Pb-Bi compound PbBi [Fm-3m, cubic]; RPBE (remark: doubtful); density of states within about 0.2 eV of the Fermi level: 0.697 states/eV per atom